First-principles data

With detailed balance with unit sticking on optB88-vdW//rev-vdW-DF2, we obtain for CF2O(ads) on Ru(0001) (remark: the same calculation in rev-vdW-DF2 missed its lab check on binding energies; some starts fell apart, so it may be short-lived) a log10 of the desorption rate constant in s⁻¹ at 200 °C of 7.7, a log10 of the desorption rate constant in s⁻¹ at 300 °C of 9.3 and a log10 of the desorption rate constant in s⁻¹ at 400 °C of 10.4.